{"formula": "amorphous Si72Ca17Y11 oxynitride with 20% N", "xc": "r2SCAN meta-GGA", "remark": "a learned potential made the glass", "static k value": 8.38}
{"formula": "(Nb₂O₅)₀.₄₁₆(Al₂O₃)₀.₃₅₄(TiO₂)₀.₂₃ glass", "xc": "r2SCAN meta-GGA", "remark": "a learned potential made the glass", "static k value": 17.4}
{"formula": "(Y₂O₃)₀.₄₂₉(SiO₂)₀.₅₇₁ glass", "xc": "r2SCAN meta-GGA", "remark": "a learned potential made the glass", "static k value": 13.0}
{"formula": "amorphous Zr0.62Hf0.38O0.94N0.71", "xc": "r2SCAN meta-GGA", "remark": "a learned potential made the glass", "static k value": 26.9}
{"formula": "amorphous Hf37La31Al25Zr7 oxide", "xc": "r2SCAN meta-GGA", "remark": "a learned potential made the glass", "static k value": 17.9}
{"formula": "amorphous Si61Al27B12 oxide", "xc": "r2SCAN meta-GGA", "remark": "a learned potential made the glass", "static k value": 4.44}
{"formula": "Si₄₅H₃₃C₂₂ glass (ρ = 2.307 g/cm³)", "xc": "r2SCAN meta-GGA", "remark": "a learned potential made the glass", "static k value": 11.7}
{"formula": "amorphous Ge15P12Se73", "xc": "r2SCAN meta-GGA", "remark": "a learned potential made the glass", "static k value": 8.91}
{"formula": "(SiO₂)₀.₉₂₅(P₂O₅)₀.₀₇₅ glass", "xc": "r2SCAN meta-GGA", "remark": "a learned potential made the glass", "static k value": 3.93}
{"formula": "(SiO₂)₀.₆₁₇(Al₂O₃)₀.₁₃(La₂O₃)₀.₁₀₅(SrO)₀.₁₄₈ glass", "xc": "r2SCAN meta-GGA", "remark": "a learned potential made the glass", "static k value": 9.15}
{"formula": "Ge₄₂As₁₃Se₄₅ glass (at.%)", "xc": "r2SCAN meta-GGA", "remark": "a learned potential made the glass", "static k value": 18.1}
{"formula": "(Al₂O₃)₀.₄₆(HfO₂)₀.₅₄ glass", "xc": "r2SCAN meta-GGA", "remark": "a learned potential made the glass", "static k value": 11.5}
{"formula": "Si₀.₄₈Al₀.₃₇Zr₀.₁₅O₁.₀₄₄N₀.₅₁₄ glass", "xc": "r2SCAN meta-GGA", "remark": "a learned potential made the glass", "static k value": 9.10}
{"formula": "Si₇₄H₂₆ glass (ρ = 2.272 g/cm³)", "xc": "r2SCAN meta-GGA", "remark": "a learned potential made the glass", "static k value": 13.6}
{"formula": "Hf₀.₄₄La₀.₃Zr₀.₂₆O₀.₇₄N₀.₇₄ glass", "xc": "r2SCAN meta-GGA", "remark": "a learned potential made the glass", "static k value": 26.3}
{"formula": "amorphous In86Si9Zn5 oxide", "xc": "r2SCAN meta-GGA", "remark": "a learned potential made the glass", "static k value": 15.4}
{"formula": "amorphous Sn44In30Zn26 oxide", "xc": "r2SCAN meta-GGA", "remark": "a learned potential made the glass", "static k value": 14.4}
{"formula": "Si₀.₆₃Y₀.₂₅Al₀.₁₂O₁.₂₅₃N₀.₃₇₄ glass", "xc": "r2SCAN meta-GGA", "remark": "a learned potential made the glass", "static k value": 9.21}
{"formula": "amorphous Ta42Ti27Zr21Hf10 oxide", "xc": "r2SCAN meta-GGA", "remark": "a learned potential made the glass", "static k value": 21.3}
{"formula": "(ZnO)₀.₆₃₂(SnO₂)₀.₃₃₂(Al₂O₃)₀.₀₃₆ glass", "xc": "r2SCAN meta-GGA", "remark": "a learned potential made the glass", "static k value": 13.1}
{"formula": "(ZrO₂)₀.₇₂₂(Al₂O₃)₀.₁₈₃(HfO₂)₀.₀₉₅ glass", "xc": "r2SCAN meta-GGA", "remark": "a learned potential made the glass", "static k value": 19.8}
{"formula": "(SnO₂)₀.₇₂₆(MgO)₀.₂₂₁(In₂O₃)₀.₀₅₃ glass", "xc": "r2SCAN meta-GGA", "remark": "a learned potential made the glass", "static k value": 14.0}
{"formula": "Ge₁₉Te₅Se₇₆ glass (at.%)", "xc": "r2SCAN meta-GGA", "remark": "a learned potential made the glass", "static k value": 9.93}
{"formula": "(SiO₂)₀.₅₄(CaO)₀.₂₅(GeO₂)₀.₁₄(ZnO)₀.₀₇ glass", "xc": "r2SCAN meta-GGA", "remark": "a learned potential made the glass", "static k value": 7.65}
{"formula": "amorphous Al34Ba30La28Si8 oxide", "xc": "r2SCAN meta-GGA", "remark": "a learned potential made the glass", "static k value": 14.8}
{"formula": "Si₀.₆₁Al₀.₃₉O₁.₀₃₈N₀.₅₁₁ glass", "xc": "r2SCAN meta-GGA", "remark": "a learned potential made the glass", "static k value": 7.57}
{"formula": "(TiO₂)₀.₅₇₅(La₂O₃)₀.₁₄₉(SiO₂)₀.₂₇₆ glass", "xc": "r2SCAN meta-GGA", "remark": "a learned potential made the glass", "static k value": 19.2}
{"formula": "(SiO₂)₀.₆₅(MgO)₀.₃₅ glass", "xc": "r2SCAN meta-GGA", "remark": "a learned potential made the glass", "static k value": 5.98}
{"formula": "(ZnO)₀.₆₃(GeO₂)₀.₂(SnO₂)₀.₁₇ glass", "xc": "r2SCAN meta-GGA", "remark": "a learned potential made the glass", "static k value": 13.2}
{"formula": "amorphous Sb17In13Se39Te31", "xc": "r2SCAN meta-GGA", "remark": "a learned potential made the glass", "static k value": 25.8}
{"formula": "SnO₂–In₂O₃–ZnO glass (57 mol% SnO₂, 26.6 mol% In₂O₃, 16.5 mol% ZnO)", "xc": "r2SCAN meta-GGA", "remark": "a learned potential made the glass", "static k value": 16.5}
{"formula": "(In₂O₃)₀.₅₇₉(Al₂O₃)₀.₁₅(Ga₂O₃)₀.₁₄(SnO₂)₀.₁₃₁ glass", "xc": "r2SCAN meta-GGA", "remark": "a learned potential made the glass", "static k value": 13.8}